CO2 adsorbed on Mo(110) precovered with 7.1 CO per nm², 1.12 nm² cell; RPBE//rev-vdW-DF2 (remark: the same calculation in rev-vdW-DF2 missed its lab check on clean surfaces); binding energy to the surface (negative if bound) 0.06 eV; ΔE_ads relative to the clean surface (positive = weaker adsorption) 0.64 eV